Computed values

According to r2SCAN+D4, ScSbTe3 [R3m, rhombohedral] has a formation energy per atom of -0.77 eV atom⁻¹.

According to r2SCAN+D4, PI5Cl3 [P-1, triclinic] has a cell volume per atom of 40.6 Å³ per atom.